Computed values

crystal; system; functional; remark; result
interphase-boundary diffusion of Ag along the coincidence-matched Cu(111)/Ti(0001) interface; commensurate 4:3 supercell, rotated 30°, with Ti strained -0.6%/-0.6%; r²SCAN; "this method missed its lab check; an idealized interface"; "migration energy of the Ag–vacancy pair on Cu sites along [-101] 0.83 eV; migration energy of the Ag–vacancy pair on Cu sites along [1-21] 0.83 eV"
Ag diffusion in bulk Cu; -; r²SCAN+rVV10; the same calculation in r2SCAN missed its lab check; activation energy for migration of the Ag–vacancy pair on Cu sites 0.82 eV
Ag hopping along the Cu/TiN coincidence interface (Cu(111) ∥ TiN(111), N-terminated); 4:3 supercell match, relative rotation 30°, with the strain (-2.4% and -2.4%) applied to TiN; r²SCAN; "this method missed its lab check; an idealized interface"; "migration energy of the Ag–vacancy pair on Cu sites along [-101] 0.80 eV; migration energy of the Ag–vacancy pair on Cu sites along [1-21] 0.80 eV"